C12H17FN2O3 in #2 | r2SCAN+rVV10 | B/G: 2.35 | P-wave velocity V_P: 3.75 km/s | transverse wave speed c_T: 1.95 km/s | Debye velocity: 2.19 km/s | T_Debye: 320 K | minimum lattice thermal conductivity: 1.0 W/mK
manganese silicide Mn5Si in #65 | r2SCAN (remark: metallic, and in good metals electrons carry most of the heat) | B/G: 1.37 | P-wave velocity V_P: 5.34 km/s | transverse wave speed c_T: 3.25 km/s | Debye velocity: 3.59 km/s | T_Debye: 453 K | minimum lattice thermal conductivity: 1.2 W/mK
sodium yttrium ruthenium hydride NaYRuH6 in #216 | r2SCAN | B/G: 1.47 | P-wave velocity V_P: 5.65 km/s | transverse wave speed c_T: 3.38 km/s | Debye velocity: 3.74 km/s | T_Debye: 526 K | minimum lattice thermal conductivity: 1.5 W/mK
ZnGaON in #26 | r2SCAN | B/G: 2.42 | P-wave velocity V_P: 6.51 km/s | transverse wave speed c_T: 3.36 km/s | Debye velocity: 3.76 km/s | T_Debye: 494 K | minimum lattice thermal conductivity: 1.4 W/mK